formula & symmetry & case & functional & remark & result \\
\hline
boron-doped Si$_3$Ge (P-4m2) containing 3.8×10²⁰ cm⁻³ of substitutional B_Si (1.04% of that sublattice) & - & ordered alloy, periodic neutral doping, site next to 4 Si atoms, host r2SCAN lattice (no dopant-induced strain), site symmetry -42m, without spin-orbit coupling & HSE06 on r²SCAN geometries & this method missed its lab check; another form is close in energy, and other methods may prefer it & calculated change in the band gap (undoped host with as many holes in jellium) -0.011 eV; optical effective mass (undoped host with as many holes in jellium) 0.328 m_e; unscreened plasma energy (undoped host with as many holes in jellium) 1.26 eV \\
PtAl$_2$ & Fm$\bar{3}$m, No. 225 & fluorite, under uniaxial compressive stress in the [111] direction & RPBE & - & true compressive stress (at 0.8% compressive strain) 0.97 GPa; true compressive stress (at 2% compressive strain) 2.34 GPa; true compressive stress (at 4% compressive strain) 4.86 GPa; true compressive stress (at 6% compressive strain) 7.63 GPa \\
Al in place of Ru at the RuAl(110) / TiN(111) (Ti-terminated) coincidence interface & - & antisite substitution for Ru at a distance of 1.1 Å from the interface plane, one antisite per 1.64 nm², 13:21 surface-cell coincidence, 11.3° rotation, strain on TiN 1.7% and -1.2% & DFT-r2SCAN & not checked against measurements; an idealized interface, with no sites tried inside the TiN & segregation energy from a substitutional site in bulk RuAl (negative if bound) 0.21 eV \\
clean (10$\bar{1}$0) surface of AlN & - & N atom (bonded to N, and to N of the surface) of intact adsorbed N2O, surface coverage 1.08 nm⁻² & r²SCAN+rVV10 & - & bond length N-N 1.25 Å; bond length N-N (to the surface) 1.44 Å; height above the adsorbate-free surface's top heavy atom 1.2 Å \\
(0001)-oriented wurtzite Al$_{0.67}$Sc$_{0.33}$N between short-circuited titanium-terminated TiN(111) electrodes & - & 8 cation planes thick, ordered alloy with zigzag chains of the rarer cation, rock-salt TiN strained to fit the film, single domain, with Y in place of all the outermost cations at its top interface, polarized away from the top interface & r²SCAN+rVV10 & not checked against measurements; the electrode is strained by up to 5.6%; carriers spilled into the film in r2SCAN+rVV10, so barriers and fields reflect a pinned band edge, not the interface & shift of the top interface's electron barrier from the stoichiometric interface's -1.49 eV \\
reaction of OH⁻ with Si(OH)$_3$-C$_6$H$_5$ in water that breaks the Si-C bond (cluster model of an as-made or post-plasma low-k film) & - & with 3 extra explicit water molecules and 1 M etchant, via an associative route & ωB97M-V/C-PCM//B3LYP-D4 & this method missed its lab check; B3LYP-D4 and ωB97M-V disagree, so the saddle may be misplaced & Gibbs energy barrier at 25 °C (largest rise from the reactants or any minimum reached first) 109.8 kJ/mol; log10 of the Eyring rate per bond in s⁻¹ (25 °C, 1 mol/L of etchant) -6.4 \\
quartz (SiO$_2$) & P3$_2$21, No. 154 & copper in an interstitial position neighboring gallium at the silicon position, charge -1, spin 1/2, about C1 symmetry, nucleus: Ga with 4 O at 1.77 to 1.85 Å, part of the defect, 2.82 Å from the atom with the most spin & DD-PBE0 on HSE06 geometries & this charge is never the stable one & quadrupole coupling eQVzz/h of ⁶⁹Ga 26.8 MHz; net spin on the atom (in its Voronoi cell) 0.001 electrons \\
ZrC & Fm$\bar{3}$m, No. 225 & oxygen in an interstitial position, lowest-energy site, O kicks out C and occupies its site, O coordinated by 6 Zr and 1 C, host C displaced off-lattice, O referenced to H$_2$O with H$_2$ as by-product & DFT-r2SCAN & not checked against measurements & solution energy (without zero-point energy) 1.15 eV; solution energy (with zero-point energy) 0.91 eV \\
H$_2$ as a molecular interstitial in an amorphous oxide with cation composition In:Ga = 1:2 & - & - & HSE06 (relaxed in HSE06) & a learned potential made the glass; not checked against measurements & standard deviation over sites beside voids of the lowest single-hop barrier (charge 0, H2 moves to another place) 0.48 eV \\
SiH$_3$I* dissociation to SiH$_3$* and I* on NiSi(010) with mixed Ni/Si termination (indexed with b < a < c) & - & - & harmonic transition-state theory on rev-vdW-DF2 & this method missed its lab check on barriers; it probably has a faster way to split & log10 of the forward rate constant in s⁻¹ (200 °C) 12.4; log10 of the forward rate constant in s⁻¹ (300 °C) 12.5; log10 of the forward rate constant in s⁻¹ (400 °C) 12.5; log10 of the reaction probability per collision from the gas (300 °C) 0.0 \\
monoclinic ZrO$_2$ & - & platinum at the zirconium position, overall spin moment 0 μB when the defect charge is 0, 1 μB when it is -1 & HISS & one charge is never the lowest (negative U); such values missed their lab check & relaxation energy (charge 0, from the geometry of charge -1) 1.67 eV; Huang Rhys factor (charge 0, from the geometry of charge -1) 29; effective phonon energy (charge 0, along the 0/-1 configuration coordinate) 53 meV; relaxation energy (charge -1, from the geometry of charge 0) 1.59 eV; Huang Rhys factor (charge -1, from the geometry of charge 0) 33; effective phonon energy (charge -1, along the 0/-1 configuration coordinate) 44 meV \\
corundum (Al$_2$O$_3$) & - & fluorine at the oxygen position neighboring calcium at the aluminum position, charge +2, spin 1, about C1 symmetry, nucleus: Al with 6 O at 1.80 to 2.15 Å, 2.15 Å from the atom with the most spin & DFT-HSE06 & the isotropic part lacks core polarization & principal ²⁷Al hyperfine value (smallest in size) -11.7 MHz; principal ²⁷Al hyperfine value (middle in size) -12.4 MHz; principal ²⁷Al hyperfine value (largest in size) -12.7 MHz \\
gas-phase ion-pair formation e⁻ + Fe(C2Me2)(CO)4 → Fe(CO)4⁻ + MeC≡CMe⁺ + e⁻ & - & C2Me2: 2-butyne & B2GP-PLYP-D3(BJ)//ωB97X-D3(BJ) & not checked against measurements; the double hybrid and the other functionals disagree; spin-contaminated & thermochemical threshold energy at 0 K 9.74 eV \\
substitutional Al_Hf defect at the (010) 180° domain wall of Pca2_1 Hf$_{0.5}$Zr$_{0.5}$O$_2$ & - & tetragonal pattern kept, polar layers in register, cation planes ordered alternately along c, -1% biaxial strain transverse to the polar axis, charge -1, defect at (0, 0, 0) (non-polar parent cell), 1 defect per 53 Å² of wall, path with O staying inside its cation tetrahedron & LDA on r²SCAN+rVV10 geometries & not checked against measurements; the wall slides freely from some places; uncorrected for its images' field, which can attract the wall & highest overall climb for the wall to pass the defect (easier direction) 0.472 eV; highest overall climb for the wall to pass the defect (harder direction) 0.473 eV \\
reaction Rh(MeCp)(chd)* → Rh(MeCp)* + chd* on Rh(111) precovered with 10.2 H per nm² & - & 1.57 nm² cell, chd: 1,3-cyclohexadiene & harmonic transition-state theory on optB88-vdW//rev-vdW-DF2 & the same calculation in rev-vdW-DF2 missed its lab check on clean surfaces' barriers; the saddle is mainly another motion than the bond's breaking; may be too fast, as any rise to the separated fragments isn't counted & log10 of the forward rate constant in s⁻¹ (200 °C) -0.8; log10 of the forward rate constant in s⁻¹ (300 °C) 1.6; log10 of the forward rate constant in s⁻¹ (400 °C) 3.2 \\
ZrB$_2$ & P6/mmm, No. 191 & rhenium diffusion by exchange with a vacancy, Zr-site species + V_Zr pair, chemical-potential range cut off by elemental precipitation or spontaneous vacancies, stability against other compounds not imposed & RPBE on r²SCAN geometries & the same calculation in r2SCAN missed its lab check; may not be converged with the cell's size; diffusion in real samples may be far faster & activation energy of diffusion with equilibrium vacancies (Zr-rich) 9.87 eV; activation energy of diffusion with equilibrium vacancies (B-rich) 6.88 eV \\
an O vacancy near the interface of Hf0.5Zr0.5O2/SiO2 on Si(001) & - & 1.3 Å into the amorphous SiO2 from interface 4, the lower (001) face of Si against SiO2, at a site bonded to 2 Si, Fermi level at the VBM of Si, against O2 molecules & DFT-r2SCAN & one site in one model; not checked against measurements & formation energy (charge +2) 7.04 eV; formation energy (charge +1) 6.98 eV; formation energy (charge 0) 5.72 eV \\
zinc-blende CdTe & F-43m & P on Te's site, charge -1, atom: Cd with 1 P at 2.51 Å and 3 Te at 2.90 Å, 2.5 Å from the defect & r²SCAN ΔSCF & such values missed their lab check, which had only other elements & core-level Cd 3d binding-energy shift (relative to the perfect crystal) -0.57 eV; initial-state part of the Cd 3d shift (relative to the perfect crystal) -0.54 eV; final-state (screening) part of the Cd 3d shift (relative to the perfect crystal) -0.03 eV \\
amorphous In-Ga oxide (In:Ga = 3:1) & - & O atom (bonded to 4 In; 3.26 Å from the defect) at an O vacancy holding two H (charge +2; as one H on metal and a hydroxyl; the missing O was bonded to 4 In; nearest metals In at 2.2 Å, In at 2.2 Å, In at 2.2 Å, In at 2.7 Å and In at 3.8 Å) & HSE06 on r²SCAN geometries & such values missed their lab check; a learned potential made the glass; the sign means little, as η is near 1 & quadrupole coupling C_Q of ¹⁷O 3.30 MHz \\
HfB$_2$ & P6/mmm, No. 191 & dissolved Sc, element-rich limits at μ$_i$ = μ$_i$(pure element) or where a vacancy formation energy reaches zero, other compounds neglected & PBEsol on r²SCAN geometries & the same calculation in r2SCAN missed its lab check; may not be converged with the cell's size; this route is in doubt & equilibrium activation energy of diffusion by Hf vacancies, from its most stable site (Hf-rich) 11.85 eV; equilibrium activation energy of diffusion by Hf vacancies, from its most stable site (B-rich) 8.61 eV \\
HCOOH* → COOH* + H* on Mo(321) precovered with 6.3 Br/nm² & - & lateral cell area: 1.11 nm² & rev-vdW-DF2 & not checked against measurements & reaction energy (each species adsorbed separately) -0.60 eV \\
a free-standing (101) film of 6 cation layers cut from tetragonal (P42/nmc) Hf0.5Zr0.5O2 & - & indexed on a 3.6 × 3.6 × 5.2 Å cell, Hf and Zr in alternate planes, with 2 H2O taken up on each face, doped with 1 La for Hf and 1 interstitial H per 45 Å² cell, dopants in the middle layers & one-shot HSE06 on r²SCAN+rVV10 orbitals and geometries & not checked against measurements & solution energy (taking up hexagonal La2O3 and H2O and giving off monoclinic HfO2) -0.108 eV per La \\
β-Ga2O3 & C2/m & N on O's site next to a vacancy of O, on the O site with 4 Ga neighbours at a mean 2.01 Å and the O site with 3 Ga neighbours at a mean 1.87 Å, net spin 1 μB at charge +2 and 0 μB at charge +1, in a metastable form at charge +1 & HISS & the host also self-traps holes; such values missed their lab check & vertical emission energy if radiative (hole capture at charge +1) 1.80 eV; vertical photoionization energy (hole release from charge +2) 4.20 eV \\
Si2CN4 & Aea2 & Pt on C's site & DD-RSH-CAM & - & distance from the Pt atom to its nearest neighbour, N (charge +2) 1.77 Å; displacement of the Pt atom from the lattice site (charge +2) 1.22 Å; distance from the Pt atom to its nearest neighbour, N (charge +1) 1.83 Å; displacement of the Pt atom from the lattice site (charge +1) 1.32 Å; distance from the Pt atom to its nearest neighbour, N (charge 0) 1.68 Å; displacement of the Pt atom from the lattice site (charge 0) 0.38 Å \\
Pca2₁ HfO$_2$:C (1.56% anion-site substitution, 1.56% of O sites vacant for charge compensation) & - & variable-cell relaxation to zero stress, Hf$_{32}$CO$_{62}$ supercell & r²SCAN+rVV10 & - & effective coordination number of Hf 6.7; mean bond length of Hf 2.132 Å; effective coordination number of O 3.4; mean bond length of O 2.130 Å; effective coordination number of C 3.9; mean bond length of C 2.180 Å \\
S diffusion along the coherent interface of Cu(111) with two sheets of h-BN & - & matched at 1:1 surface cells, rotated by 0°, BN strained by 0.7% and 0.7% & RPBE+D4 & the same calculation in r2SCAN missed its lab check; an idealized interface & activation energy including any defect formation (along [-101]) 1.41 eV; activation energy including any defect formation (along [1-21]) 1.41 eV; activation energy in the easiest direction minus the bulk's -0.65 eV; activation energy in the easiest direction minus the bulk's, plus the segregation energy -2.13 eV \\
amorphous In-Ga-Zn-O (In:Ga:Zn = 2:1:2) & - & In atom (with a share of the trapped electrons; neighbours O at 2.18 and 2.19 Å; nearest metal Zn at 3.06 Å; 3.56 Å from the defect) at interstitial H (charge -1; as a hydroxyl; nearest metals Zn at 2.4 Å, In at 2.5 Å, Zn at 2.6 Å, Zn at 3.0 Å and In at 3.0 Å) & r²SCAN ΔSCF & not checked against measurements; a learned potential made the glass; it may ionize in a larger cell; metals trap two of the electrons, and in HSE06 such forms are almost never as stable as charge +1; includes a lasting rearrangement of the glass; without the cell's charged background, about 0.2 eV higher per unit of positive charge & core-level In 3d binding-energy shift (relative to its element's mean in the defect-free film) -0.54 eV \\
gaseous SeOCl2 & - & name: dichlorooxoselenium & binary-encounter-Bethe (BEB) theory on G0W0 levels//ωB97X-D3(BJ) & not checked against measurements & total electron-impact ionization cross section at 100 eV 11.4 Å²; total electron-impact ionization cross section at 200 eV 8.99 Å²; total electron-impact ionization cross section at 500 eV 5.24 Å²; total electron-impact ionization cross section at 1000 eV 3.16 Å² \\
ZB GaAs & - & arsenic vacancy defect neighboring magnesium at the gallium position, lowest formation energy configuration for each q & DFT-HSE06 & - & transition level above the valence band top at a hydrostatic volume change of -1.5% (0/-1) 1.010 eV; transition level above the valence band top at -2% biaxial strain in the (001) plane in the most favourable orientation (0/-1) 0.735 eV; transition level above the valence band top at -1% strain under uniaxial stress along [110] in the most favourable orientation (0/-1) 0.960 eV \\
InP(110) surface carrying 1.4 adsorbed iodine atoms per nm², with no adsorbates beforehand & - & reaction 1/2 I2(g) → I(surface), A = 1.47 nm² per surface cell & HSE06//r²SCAN+rVV10 & r2SCAN+rVV10 missed its lab check on metals & mean reaction energy (from zero up to this coverage) -0.93 eV \\
amorphous indium-zinc oxide (1:2 In:Zn) & - & O atom (bonded to 3 Zn; 1.52 Å from the defect) at interstitial H (charge +1; as a hydroxyl; nearest metals Zn at 2.3 Å, Zn at 2.4 Å, Zn at 2.6 Å, Zn at 2.6 Å and Zn at 2.6 Å) & LAK on r²SCAN geometries & such values missed their lab check; a learned potential made the glass & quadrupole coupling C_Q of ¹⁷O 2.84 MHz \\
HfSiO$_4$ & I4$_1$/amd, No. 141 & titanium at the hafnium position neighboring a silicon-on-hafnium antisite defect, charge -1, spin 1/2, about Cs symmetry, nucleus: Si with 5 O at 1.69 to 1.94 Å and 1 Si at 2.55 Å, part of the defect, 3.31 Å from the atom with the most spin & DD-PBE0 on HSE06 geometries & - & net spin on the atom (in its Voronoi cell) 0.002 electrons \\